substitutionally Se-doped InAlP2 (P-4m2, 1.56% of P sites, 3.4×10²⁰ cm⁻³), ordered-alloy model without spin-orbit coupling, periodic arrangement of neutral dopant atoms, undoped bulk r2SCAN cell dimensions by TASK on r²SCAN geometries (remark: not checked against measurements) => dopant-induced shift of the lowest CBM sublevel -0.121 eV, spectral weight carried by the lowest level arising from the conduction-band-edge splitting 38 %, ΔE of the second-lowest split CBM level (doped minus undoped) 0.011 eV, spectral weight of the second-lowest level of the split conduction band edge 59 %
zinc-blende InP [F-43m], Si on In's site next to a vacancy of P, charge +1, spin 1/2, about Cs symmetry, nucleus: P with 4 In at 2.55 to 2.57 Å, 6.27 Å from the atom with the most spin by HSE06 => net unpaired spin inside the atomic Voronoi polyhedron 0.018 electrons, s-projected spin magnetization within the atom's PAW sphere 0.002 electrons, net p-electron spin within the atom's projector augmented-wave sphere 0.009 electrons
bilayer of GaSe-type GaInS2 (S-Ga-In-S from the bottom) on SnSe2 sliding from AbC AccA to AbC BaaB stacking, anion positions in capital letters, lowest plane first, strained to remove the lattice mismatch by rev-vdW-DF2 (remark: not checked against measurements; sensitive to the choice of valence shells) => interlayer binding energy (in AbC BaaB stacking) 15.97 meV/Å², sliding barrier height leaving AbC BaaB stacking 14.80 meV per unit cell, sliding barrier per area (out of AbC BaaB stacking) 1.194 meV/Å², sliding barrier out of AbC AccA stacking 14.61 meV per unit cell, peak interlayer shear stress (out of AbC BaaB stacking) 291 MPa
ordered Hf0.5Zr0.5O2 [Pc], fluorine incorporated on the oxygen sublattice paired with yttrium incorporated on the zirconium sublattice, polar orthorhombic phase, Hf and Zr in alternate (001) planes, charge -1, spin 1/2, on the O site with 1 Hf and 2 Zr at a mean 2.11 Å, about C1 symmetry, nucleus: O with 2 Hf at 2.14 to 2.18 Å and 2 Zr at 2.14 to 2.18 Å, 2.18 Å from the atom with the most spin by r²SCAN on HSE06 geometries (remark: this charge is never the stable one) => ¹⁷O CQ -0.86 MHz, net unpaired spin inside the atomic Voronoi polyhedron 0.075 electrons
monoclinic HfO2, lanthanum incorporated on the hafnium sublattice paired with lanthanum incorporated on the hafnium sublattice, charge -1, spin 1/2, about C1 symmetry, nucleus: Hf with 7 O at 2.05 to 2.24 Å, 2.15 Å from the atom with the most spin by HSE06 (remark: this charge is never the stable one; the isotropic part lacks core polarization) => isotropic hyperfine coupling constant of ¹⁷⁷Hf -18.4 MHz, ¹⁷⁷Hf anisotropic hyperfine parameter b (A∥ = a + 2b) -0.66 MHz
the aqueous cleavage of the Ge-Si bond of Ge(SiH3)2(OH)-SiH3 (a cluster model of SiGe) by NH2O⁻, 3 further explicit waters, etchant at 1 mol/L, an alternative to the lowest path found, direct path with no adduct by ωB97M-V/SMD//B3LYP-D4 (remark: this method missed its lab check; ωB97M-V's barriers for Ge and SiGe are far above those from measured etch rates) => free energy of activation ΔG_act (25 °C, max. rise from reactants or any prior minimum) 85.0 kJ mol⁻¹
Si vacancy near the interface of HfO2/SiO2 on Si (110), 2.7 Å into the Si from interface 4, the lower (110) face of Si against SiO2, at a site bonded to 4 Si by r2SCAN (remark: one site in one model; a nearby site is lower; a lower state of another sort isn't counted; not converged with the cell's size; the same calculation in HSE06 missed its lab check) => trap energy ET − EV for the +1/0 transition, referenced to the Si valence band 0.03 eV
Ru(trimethylenemethane)(CO)3* → Ru(CO)3* + trimethylenemethane* on Ru(10-15) precovered with 8.9 O per nm², 1.69 nm² cell, tmm: trimethylenemethane by harmonic transition-state theory on r²SCAN+rVV10//rev-vdW-DF2 (remark: the same calculation in rev-vdW-DF2 missed its lab check on clean surfaces' barriers; the layer has a lower arrangement that the search missed; the layer rearranges into a higher form than its reference, and a lower one may exist; the search may have missed a lower arrangement of the layer; may be too fast, as any rise to the separated fragments isn't counted) => log10 of the reactive sticking coefficient at 300 °C, neglecting site blocking by the layer 0.0
In-Ga-Zn oxide (amorphous, 1:4:1 metal atomic ratio), O atom (bonded to 1 In and 2 Ga; 2.73 Å from the defect) at an O vacancy with one H 3.1 Å away (charge -1; as H on metal; the missing O was bonded to 3 Ga; the metals nearest to the vacant site are Ga at 1.6 Å, Ga at 2.3 Å, Ga at 2.6 Å, Ga at 3.0 Å and Zn at 3.2 Å) by HSE06 on r²SCAN geometries (remark: such values missed their lab check; a learned potential made the glass; it may ionize in a larger cell; metals trap two of the electrons, and in HSE06 such forms are almost never as stable as charge +1; includes a lasting rearrangement of the glass) => ¹⁷O quadrupole coupling constant (C_Q) 4.85 MHz
bare Cu(111), Cl atom (bonded to 3 Cu of the surface; one of 2 alike) of the adsorbed product of the step SiH2Cl* → SiH2* + Cl* (earlier: SiH2Cl2 dissociates at its bond to Cl), coverage 1.14 per nm² by r²SCAN+rVV10 (remark: the product may have lower forms) => smallest r(Cl–Cu) to a substrate atom 2.32 Å, distance from Cl to the farthest surface Cu atom bonded to it 2.41 Å, height above the topmost non-hydrogen atom of the adsorbate-free surface 1.9 Å
P-4m2 Si3Ge with 0.521% of the Si atoms replaced by P (1.9×10²⁰ cm⁻³), ordered alloy, periodic array of neutral dopants, site next to 4 Si, undoped r2SCAN lattice, site symmetry -42m, no SOC by LAK on r²SCAN geometries (remark: the same calculation in HSE06 missed its lab check; another form is close in energy, and other methods may prefer it) => calculated ΔEg on doping (host-like band edges) -0.006 eV
cubic gallium antimonide GaSb [F-43m], under equibiaxial tensile strain in the (100) plane, relaxed along the normal by r2SCAN => through-thickness strain at 12% equibiaxial strain -11.9 %, through-thickness strain at 14% equibiaxial strain -14.9 %, through-thickness strain at 16% equibiaxial strain -18.7 %, through-thickness strain at 18% equibiaxial strain -23.0 %, through-thickness strain at 20% equibiaxial strain -30.7 %